Simulation summary

## Ba2V2O5 (P4/mmm), neutral vanadium vacancy, supercell of 36 atoms
DFT (PBEsol) results
remark: doubtful
mean density of states in a window of roughly ±0.4 eV centred on EF: 0.399 states/eV per atom
spin polarisation near the Fermi level: 22.62 %
M_tot per cell: 4.479 μB
maximum local spin moment: 1.295 μB

## TiMoReS6, neutral molybdenum on the sulfur site (next to 1 Re and 2 Ti) in a sheet, supercell of 27 atoms
optB88-vdW results
mean density of states in a window of roughly ±0.4 eV centred on EF: 0.159 states/eV per atom

## HfZrCN (P3m1), tungsten replacing hafnium (next to 6 C), 1 out of 8
HISS results
mean density of states in a window of roughly ±0.4 eV centred on EF: 0.234 states/eV per atom

## HfTi2NbN4 (P4mm), Fe substituting for Ti (site 1 of 2), 1 in 8
v2-sregTM results
mean density of states in a window of roughly ±0.4 eV centred on EF: 0.405 states/eV per atom
spin polarisation near the Fermi level: -5.24 %
M_tot per cell: 3.186 μB
maximum local spin moment: 3.063 μB